DFT results

## reaction WH2Cp2(g) + 20 N2O(g) → W(s) + 10 CO2(g) + 6 H2(g) + 20 N2(g)
rev-vdW-DF2 results
remark: this method missed its lab check, putting depositions too far uphill
electronic contribution to the reaction energy: -46.38 eV
ΔG at 200 °C with each gas at 1 bar: -58.22 eV
ΔG at 300 °C with each gas at 1 bar: -60.32 eV
ΔG at 400 °C with each gas at 1 bar: -62.47 eV

## β-phase ZrF4(100), reaction Zr(OiPr)3* + F* + iPrOH(g) → Zr(OiPr)4* + HF(g) at a top Zr atom (originally bonded to 6 F), 1.54 nm² surface cell
ωB97M-V//r2SCAN+rVV10 results
remark: not checked against measurements; a state may be metastable
ligand-uptake reaction energy: 0.36 eV